We ran RPBE//rev-vdW-DF2 on the decomposition of surface-bound SiHBr₃ to surface-bound SiBr₃ and hydrogen adatom on Mo(110) (remark: it probably has a faster way to split; the saddle is mainly another motion than the bond's breaking; further bonds break past the saddle; the reactant is unbound in this method, so this means little; the top lies below the separated reactants or products) and found that its activation energy from the adsorbed reactant is -0.17 eV.
When CH₃NH₂* → CH₃* + NH₂* on Rh(111) is calculated with r2SCAN+rVV10//rev-vdW-DF2 (remark: the same calculation in rev-vdW-DF2 missed its lab check; the slab's lower magnetic state isn't used), the activation energy from the adsorbed reactant is 2.08 eV and the apparent activation energy relative to the gas-phase reactant is 0.58 eV.